Simulation summary

Calculations on the gas-phase oxidative addition Ru(PhEt) + H2O → RuH(PhEt)(OH) (PhEt: ethylbenzene) with ωB97X-D3(BJ) (ωB97X-V for some structures) yield a reaction entropy at 298 K and 1 bar of -165.3 J/(mol K) and a zero-point contribution to the reaction enthalpy of 8.3 kJ/mol.
With ωB97X-D3(BJ), we obtain for gaseous Ge(iPr)Cl3 (name: trichloro(isopropyl)germane) a Ge-C distance (center to ligand) of 1.936 Å, a Ge-Cl distance (center to ligand) of 2.133 Å, a smallest C-Ge-Cl angle of 111 degrees, a largest C-Ge-Cl angle of 112 degrees and a Cl-Ge-Cl angle of 107 degrees.
Calculations on Hf(NEtMe)4 adsorbed on TiN(111), with a full layer of NH in the places of the next N (coverage 0.68 per nm², intact) with rev-vdW-DF2 (remark: not checked against measurements; an idealized termination) yield an adsorption energy (negative if bound) of -0.82 eV.
Calculations on an In atom (neighbours O at 2.13, 2.14, 2.15, 2.27 and 2.28 Å; H at 1.90 Å; nearest metal Ga at 3.12 Å; 1.9 Å from the defect) at interstitial H (charge -1; as H on metal; nearest metals In at 1.9 Å, Zn at 1.9 Å, Zn at 2.5 Å, In at 3.2 Å and In at 3.3 Å) in a-InGaZnO₄ cooled at a rate of 3 × 10¹² K/s with r²SCAN (remark: such values missed their lab check, which had only other elements; a learned potential made the glass; usually not the lowest form at this charge; includes a lasting rearrangement of the glass) yield a quadrupole coupling C_Q of ¹¹⁵In of 102 MHz and a field-gradient asymmetry η of 0.77.
Calculations on the reaction Si-H* + Ru(cymene)(chd) → Si-Ru(chd)(cymene·H)* (Ru(cymene)(chd) = (1,3-cyclohexadiene)(p-cymene)ruthenium) on Si(100) (2×1) reconstructed surface with every dimer atom capped by one H (cell footprint 1.18 nm²) with optB88-vdW//r2SCAN+rVV10 (remark: not checked against measurements; the product is barely a minimum) yield a reaction energy (from the separated reactants to the adsorbed products) of 0.16 eV.
Calculations on a Mo atom (bonded to 5 Cl, and to 3 Cu of the surface) of intact adsorbed MoCl5 on pristine copper (111) substrate (θ = 1.14 nm⁻²) with r2SCAN ΔSCF on r2SCAN+rVV10 geometries (remark: its lab check passed, but had no case like this; its calibration, in a metal, may not carry over; about the mean of a spin-split line; may include a change of magnetic state; less sure for a transition metal in a compound) yield a core-level Mo 3d5/2 binding energy (from the Fermi level, calibrated to one measured line) of 228.62 eV.
With binary-encounter-Bethe (BEB) theory on Hartree-Fock orbitals with an ωB97M-V threshold, we obtain for gaseous Mg(OMe) (name: methoxomagnesium) (remark: not checked against measurements) a peak total electron-impact ionization cross section of 7.70 Å² and an electron energy at the peak of the ionization cross section of 64 eV.
With r²SCAN, we obtain for a-In-Ga-O (In:Ga = 3:1) containing an H_i defect (N = 180 atoms, sample 6, EF − E_CBM = 0, with respect to ½H₂) (remark: a learned potential made the glass; not checked against measurements; includes a lasting rearrangement of the glass) a formation energy at the most stable site (charge -1, as a hydroxyl beside two trapped electrons) of 0.62 eV.